Calculated properties

Formula; System; Functional; Remark; Intensity-weighted mean harmonic frequency [1/cm]
low-cristobalite SiO2(101) (single-silanol coverage: 4.9 nm⁻²); "band of the antisymmetric C-H stretch of CH3 bonded to N (the higher in wavenumber of 2 such; 9 modes per cell) at the reacting site after the step Zn-O-H* + Hf(NMe2)4 → Zn-O-Hf(NMe2)3* + HNMe2 (earlier: ZnMe2 binds at O-H and loses Me as CH4, then H2O replaces the grafted group's Me with OH, releasing CH4), cell covering 1.6 square nanometres"; rev-vdW-DF2; "such values missed their lab check in r2SCAN+rVV10; the product may have lower forms"; 2949